DFT results

Within r2SCAN, Ac3Al2RhO9 (space group P-3m1) is found to have a volume per atom of 11.9 Å³/atom.